Calculated properties

Task: estimate the HSE06, intrinsic part, bands filled at 300 K result for TaN (space group P-62m).
Answer: σ$_{SH}$ (HSE06) -101 ħ/e S/cm and HSE06 spin Hall conductivity with spin polarization parallel to the spin current 13 ħ/e S/cm